{"formula": "H-free amorphous silicon oxycarbide with 9 at.% C (Si42C10O64 model)", "case": "one HF molecule", "xc": "PBE0-D3(BJ) on r2SCAN+rVV10 geometries", "remark": "not checked against measurements; the glass is a bond-switching model; for the intact gas, which may also react with the glass", "dissolution energy at the most favourable site (referenced to the free gas, negative for binding, 5-cell median) [eV]": -0.44}
{"formula": "amorphous Si3N4", "case": "one Ne atom", "xc": "PBE0-D3(BJ) on r2SCAN+rVV10 geometries", "remark": "not checked against measurements; a learned potential made the glass", "dissolution energy at the most favourable site (referenced to the free gas, negative for binding, 5-cell median) [eV]": 0.27}
{"formula": "amorphous organosilicate dielectric (SiCOH) averaging 0.33 methyl groups per silicon atom (simulated as Si30C10O55H30)", "case": "one H2 molecule", "xc": "r2SCAN on r2SCAN+rVV10 geometries", "remark": "not checked against measurements; the glass is a bond-switching model", "dissolution energy at the most favourable site (referenced to the free gas, negative for binding, 5-cell median) [eV]": -0.04}
{"formula": "amorphous SiBCN with 8% H (modelled as Si28B24N54C8H10)", "case": "one NH3 molecule", "xc": "PBE0-D3(BJ) on r2SCAN+rVV10 geometries", "remark": "not checked against measurements; the glass is a bond-switching model; for the intact gas, which may also react with the glass; in some cells counted from a lower form of the glass", "dissolution energy at the most favourable site (referenced to the free gas, negative for binding, 5-cell median) [eV]": -1.44}
{"formula": "H12Si108 model of a-Si:H with 10% H", "case": "one H2 molecule", "xc": "rev-vdW-DF2 on r2SCAN+rVV10 geometries", "remark": "not checked against measurements; a learned potential made the glass", "dissolution energy at the most favourable site (referenced to the free gas, negative for binding, 5-cell median) [eV]": -0.01}
{"formula": "low-k organosilicate glass (SiCOH) with a 1:1 CH3:Si ratio (Si22C22O33H66 supercell)", "case": "one H2 molecule", "xc": "r2SCAN on r2SCAN+rVV10 geometries", "remark": "not checked against measurements; the glass is a bond-switching model", "dissolution energy at the most favourable site (referenced to the free gas, negative for binding, 5-cell median) [eV]": -0.03}
{"formula": "amorphous organosilica (SiCOH) with a quarter of its siloxane linkages replaced by Si-CH2-Si (represented by Si32C16O48H32)", "case": "one Ne atom", "xc": "r2SCAN on r2SCAN+rVV10 geometries", "remark": "not checked against measurements; the glass is a bond-switching model", "dissolution energy at the most favourable site (referenced to the free gas, negative for binding, 5-cell median) [eV]": -0.06}
{"formula": "Si28B6P4O75 glass (a borophosphosilicate with Si, B and P in the atomic proportions 14:3:2)", "case": "one CH4 molecule", "xc": "rev-vdW-DF2 on r2SCAN+rVV10 geometries", "remark": "not checked against measurements; the glass is a bond-switching model", "dissolution energy at the most favourable site (referenced to the free gas, negative for binding, 5-cell median) [eV]": -0.23}
{"formula": "low-density amorphous SiO2", "case": "one Ar atom", "xc": "r2SCAN+rVV10", "remark": "not checked against measurements; the glass is a bond-switching model", "dissolution energy at the most favourable site (referenced to the free gas, negative for binding, 5-cell median) [eV]": -0.23, "ZPE-corrected solution energy at the most stable site (relative to the free gas, negative if bound, median of 5 cells) [eV]": -0.22}
{"formula": "Si27C18O45H54 model of organosilicate glass (SiCOH) with a methyl-to-silicon ratio of 2:3", "case": "one Ne atom", "xc": "r2SCAN on r2SCAN+rVV10 geometries", "remark": "not checked against measurements; the glass is a bond-switching model", "dissolution energy at the most favourable site (referenced to the free gas, negative for binding, 5-cell median) [eV]": -0.06}
{"formula": "amorphous Si4O5N2", "case": "one Kr atom", "xc": "r2SCAN+rVV10", "remark": "not checked against measurements; a learned potential made the glass", "dissolution energy at the most favourable site (referenced to the free gas, negative for binding, 5-cell median) [eV]": 0.03, "ZPE-corrected solution energy at the most stable site (relative to the free gas, negative if bound, median of 5 cells) [eV]": 0.04}
{"formula": "amorphous SiO2 with one OH group to six Si (modelled as Si36O75H6)", "case": "one He atom", "xc": "r2SCAN+rVV10", "remark": "not checked against measurements; the glass is a bond-switching model", "dissolution energy at the most favourable site (referenced to the free gas, negative for binding, 5-cell median) [eV]": -0.04, "ZPE-corrected solution energy at the most stable site (relative to the free gas, negative if bound, median of 5 cells) [eV]": -0.03}